Calculated properties

ωB97X-D3(BJ) gives the initial complex formed between WBr5 and GeH2 in the gas phase en route to the insertion product W(GeH2Br)Br4 (doublet) a W-Br distance (bond that the reaction breaks) of 2.60 Å, a W-Br Mayer bond order (bond that the reaction breaks) of 0.65, a W-Ge distance (bond that the reaction forms) of 3.18 Å, a W-Ge Mayer bond order (bond that the reaction forms) of 0.22, a Ge-Br distance (bond that the reaction forms) of 2.49 Å and a Ge-Br Mayer bond order (bond that the reaction forms) of 0.63.